Simulation summary

Fe$_2$Mn$_4$Si$_3$Ge$_3$ in Imm2; DFT (r2SCAN); average distance d$_{avg}$ from Si to the 6 nearest atoms: 2.463 Å